First-principles data

We ran PBE+U on Cd₄Cr₆O₁₃ [I4̄3m, no. 217] and found that its formation energy is -1.61 eV per atom. We ran SevenNet-0 (machine-learned potential) on SnGeSi₂O₈ [P2/m, no. 10] (+3% uniaxial deformation along [010]) and found that its energy relative to the unstrained cell is 9.305 meV/atom and its uniaxial stress, positive in tension is 10.05 GPa. When delafossite copper indium oxide (-1% biaxial strain parallel to (0001)) is calculated with PET-OMat-S+D3(BJ) (machine-learned potential), the energy relative to the unstrained cell is 1.581 meV/atom and the mean in-plane stress, positive in tension is -1.854 GPa. When Ga₂Al₂PAs₃ [Cm, no. 8] (+1% uniaxial deformation along [100]) is calculated with PBE+D4, the mean electron effective mass is 0.09 electron masses. When SnIn₂S₂Te₂ [I4̄m2, no. 119] is calculated with PET-OMAD-S (machine-learned potential), the volume is 26.6 Å³ per atom. When MgSnO₂ [P4mm, no. 99] is calculated with HSE06@PBE, the calculated band gap is 2.43 eV. We ran rSCAN on Ru2CoNi [P4/mmm] (on the lattice of Fe2CoNi) and found that its density of states within about 0.2 eV of the Fermi level is 0.764 states/eV per atom, its spin polarisation near the Fermi level is -0.01 % and its largest spin moment on one atom is 1.928 μB. When a two-dimensional crystal of germanium disulfide (GeS₂) (isotropic in-plane strain of +1.6%) is calculated with GGA-PBEsol, the electron affinity is 4.39 eV. We ran GGA-PBEsol on yttrium orthoaluminate (YAlO₃) [R3̄c, no. 167] (biaxially strained by +3% in the (0001) plane, cell otherwise fixed) and found that its calculated smallest direct gap is 4.571 eV. We ran GGA-PBEsol on KTlCl₂ [P3̄m1, no. 164] (at the lattice parameters of KTlBr₂) and found that its lowest optical phonon at the zone centre (negative if imaginary) is 17.43 cm⁻¹. We ran GGA-PBEsol on FeCoNi [P3m1, no. 156] (remark: doubtful) and found that its density of states within about 0.2 eV of the Fermi level is 1.271 states/eV per atom, its spin polarisation near the Fermi level is -60.63 % and its largest spin moment on one atom is 2.306 μB. When ordered Al₀.₇₅Ga₀.₂₅H₃ [R3̄m, no. 166] is calculated with r2SCAN meta-GGA, the formation energy is 0.02 eV per atom. When a two-dimensional crystal of bismuth sulfide (Bi₂S₃) (isotropic in-plane strain of +1%) is calculated with PBE0@PBE, the calculated smallest direct gap is 2.661 eV. We ran GW (G₀W₀@PBE) on zinc blende indium phosphide [F4̄3m, no. 216] (-1% uniaxial deformation along [110]) and found that its calculated band gap is 1.25 eV. Experimentally, unstrained InP (F-43m) has a band gap of 1.35 eV (300 K). We ran PBE+D3 on NaAlS₂ [I4₁/amd, no. 141] and found that its formation energy is -1.24 eV per atom. When Al₄PAs₂Sb [Pm, no. 6] (+2.4% uniaxial deformation along [001]) is calculated with GGA-PBEsol, the volume is 24.0 Å³ per atom. When W₃Re [Immm, no. 71] is calculated with r2SCAN meta-GGA, the longest distance from W to its first shell of neighbours is 2.747 Å. We ran r2SCAN meta-GGA on thenardite (Na2SO4) [Fddd] (+1.5% biaxial strain in the (001) plane) (remark: doubtful) and found that its hole mass (harmonic mean over directions) is 4.789 m_e. When Y2Ga2AlInN6 [P1] (P1 order with 50% unlike pairs) is calculated with GGA-PBE, the energy relative to the P1 order with 71% unlike pairs is -4.325 meV/atom. We ran rev-vdW-DF2 on ZrPt2Se6 [P-3m1] (+2.4% biaxial strain in the (0001) plane) and found that its strain normal to the (0001) plane is -2.527 %. When Fe₆PtNi [P4/mmm, no. 123] is calculated with GGA-PBE, the formation energy is -0.02 eV per atom. We ran AM05 on Al₃Zn [Pm3̄m, no. 221] and found that its volume is 15.6 Å³ per atom. When WMoSe2Te2 [P3m1] (+1.5% biaxial strain in the (0001) plane) is calculated with PBE+D3(BJ) (remark: doubtful), the static dielectric constant is 16.7. When InAl₃P₂Sb₂ [Pm, no. 6] (at the lattice parameters of InGa₃P₂Sb₂) is calculated with GGA-PBE, the mean distance to the nearest neighbour is 2.511 Å and the mean distance from the Al site to its 4 nearest neighbours is 2.552 Å. We ran GGA-PBEsol on ordered Si₀.₅Ge₀.₅ [P3m1, no. 156] and found that its volume is 21.4 Å³ per atom. When Al2AsSb [P3m1] is calculated with PET-OMat-S (machine-learned potential), the formation energy is -0.27 eV per atom. When Zr₂PtNiSn₂ [R3m, no. 160] (+1.5% uniaxial deformation along [11̄00]) is calculated with GW (G₀W₀@PBE), the calculated smallest direct gap is 1.260 eV. When Ru₂MoGe₂Si₄ [Cm, no. 8] is calculated with PET-OMAD-S (machine-learned potential), the formation energy is -0.37 eV per atom. When tungsten trioxide (WO₃) [P4̄2₁m, no. 113] (+0.5% uniaxial deformation along [110]) is calculated with MACE-MPA-0 (machine-learned potential), the lowest optical phonon at the zone centre (negative if imaginary) is 23.16 cm⁻¹. We ran PET-OMat-S (machine-learned potential) on cubic perovskite NdNiO₃ (remark: not the ground state) and found that its elastic Debye temperature is 523.1 K. When Nb4IrCu3 [P4/mmm] is calculated with MACE-MPA-0 (machine-learned potential), the formation energy is -0.09 eV per atom. When Tb₂Co₇B₃ [P6/mmm, no. 191] is calculated with GGA-PBE, the lattice constant a is 5.033 Å and the lattice constant c is 12.73 Å. As measured, it has a = 5.061 Å (298 K).